formula; system; functional; remark; highest zone-center phonon [cm-1]
cubic Pt₃Al; +1.6% biaxial strain in (110), no Poisson relaxation; MEAM (force field); without LO-TO splitting; 340